Calculated properties

r2SCAN+rVV10 run on SiO2(101) (α-cristobalite, 4.9 single silanols/nm²), reaction O-Si(SiCl3)Cl2* + H2O2 → O-Si(SiCl3)Cl(OOH)* + HCl (co-reactant's ligand exchange; following O-H* + Si2Cl6 → O-Si(SiCl3)Cl2* + HCl; the grafted Si is bonded to one O of the surface; SiCl3 = trichlorosilyl), 1.63 nm² cell finished: pre-reaction HOMO level of the slab relative to E_vac = -7.78 eV, E_LUMO of the slab vs. vacuum (before the step) = -1.76 eV, energy of the slab's highest occupied state with respect to vacuum after reaction and desorption of any gaseous byproduct = -7.30 eV, slab LUMO energy relative to vacuum after the reaction step (any gaseous product removed) = -2.47 eV
r2SCAN+rVV10 run on Si0.5Ge0.5(100)-(2×1):H (one H per dimer atom), etch step F2(g) → F (on a further Ge and a further Si) + F (on the site's own Si), with the surface's Ge-Si parted (the first reaction of F2 near the Si-Ge dimer bond of (*GeH)(*Si)2SiH), at a site with one Si that starts bonded to H at 1.49, Si at 2.35, Si at 2.36 and Ge at 2.46 Å, 1.22 nm² cell (remark: its k-points omit Γ, so the gap may be too wide; one random arrangement of the alloy) finished: E_HOMO (slab, before reaction, vs. vacuum) = -5.06 eV, energy of the lowest unoccupied state of the initial slab, referenced to vacuum = -3.38 eV